First-principles data

decomposition of adsorbed Ti(NH3)I to adsorbed TiI and adsorbed NH3 on N/Ti-terminated TiN(100)
functional: harmonic transition-state theory on r2SCAN+rVV10//rev-vdW-DF2
remark: the same calculation in rev-vdW-DF2 missed its lab check on barriers
log10(k1/s⁻¹), forward step, T = 200 °C: 7.8
log10(k1/s⁻¹), forward step, T = 300 °C: 8.6
log10(k1/s⁻¹), forward step, T = 400 °C: 9.2
log10 of the site-normalized backward rate constant in s⁻¹ at unit coverages, 300 °C: 11.3

the reaction CH2CH2I* → CH2CHI* + H* on Mo(110)
functional: harmonic transition-state theory on r2SCAN+rVV10//rev-vdW-DF2
remark: the same calculation in rev-vdW-DF2 missed its lab check on barriers; the path may rise further; only an estimate, as no saddle converged; a reactant or product has no intact minimum
log10(k1/s⁻¹), forward step, T = 200 °C: 11.1
log10(k1/s⁻¹), forward step, T = 300 °C: 11.3
log10(k1/s⁻¹), forward step, T = 400 °C: 11.5

the reaction Si3H8* → SiH3SiH2* + SiH3* on Si-terminated tetragonal MoSi2(112) precovered with 16.9 Si per nm², 1.24 nm² cell
functional: harmonic transition-state theory on RPBE//rev-vdW-DF2
remark: the surface itself rearranges; the layer rearranges into a lower form than its reference; the layer has a lower arrangement that the search missed; counts from the reactant's rearranged layer; the reactant is unbound in this method, so this means little
log10(k1/s⁻¹), forward step, T = 200 °C: 3.5
log10(k1/s⁻¹), forward step, T = 300 °C: 5.1
log10(k1/s⁻¹), forward step, T = 400 °C: 6.2

reaction SiCl* + H* → HCl* + Si* on Si-terminated CoSi2(111)
functional: harmonic transition-state theory on RPBE//rev-vdW-DF2
log10 of the site-normalized forward rate constant in s⁻¹ at unit coverages, 200 °C: -5.9
log10 of the site-normalized forward rate constant in s⁻¹ at unit coverages, 300 °C: -2.4
log10 of the site-normalized forward rate constant in s⁻¹ at unit coverages, 400 °C: 0.1
log10 of the site-normalized backward rate constant in s⁻¹ at unit coverages, 300 °C: 7.1

reaction of adsorbed cyclo[C(CHCH2)CHCHCHCH] with adsorbed O to adsorbed cyclo[C(CHCH)CHCHCHCH] and OH on Rh(111)
functional: harmonic transition-state theory on optB88-vdW//rev-vdW-DF2
remark: the same calculation in rev-vdW-DF2 missed its lab check on barriers
log10 of the site-normalized forward rate constant in s⁻¹ at unit coverages, 200 °C: -2.0
log10 of the site-normalized forward rate constant in s⁻¹ at unit coverages, 300 °C: 0.7
log10 of the site-normalized forward rate constant in s⁻¹ at unit coverages, 400 °C: 2.5
log10 of the site-normalized backward rate constant in s⁻¹ at unit coverages, 300 °C: 3.1

reaction AlH3I* + Cu* → AlH2I* + CuH* on Cu(111)
functional: harmonic transition-state theory on RPBE//rev-vdW-DF2
remark: a bond is so stretched that an adsorbate may be little more than its pieces
log10 of the site-normalized forward rate constant in s⁻¹ at unit coverages, 200 °C: 10.9
log10 of the site-normalized forward rate constant in s⁻¹ at unit coverages, 300 °C: 11.3
log10 of the site-normalized forward rate constant in s⁻¹ at unit coverages, 400 °C: 11.6

loss of one H atom from adsorbed CH3C(C)CC(CH)CH2 to the Ru(10-15) surface, leaving CH2C(C)CC(CH)CH2* and H*
functional: harmonic transition-state theory on r2SCAN+rVV10//rev-vdW-DF2
remark: the same calculation in rev-vdW-DF2 missed its lab check on barriers
log10(k1/s⁻¹), forward step, T = 200 °C: 9.3
log10(k1/s⁻¹), forward step, T = 300 °C: 9.9
log10(k1/s⁻¹), forward step, T = 400 °C: 10.3
log10 of the site-normalized backward rate constant in s⁻¹ at unit coverages, 300 °C: 5.5

carbon-depositing step CH3NC* → CH3N* + C* on aluminum-terminated RuAl(100)
functional: harmonic transition-state theory on RPBE//rev-vdW-DF2
log10(k1/s⁻¹), forward step, T = 200 °C: 0.0
log10(k1/s⁻¹), forward step, T = 300 °C: 2.3
log10(k1/s⁻¹), forward step, T = 400 °C: 4.0
log10 of the site-normalized backward rate constant in s⁻¹ at unit coverages, 300 °C: 5.8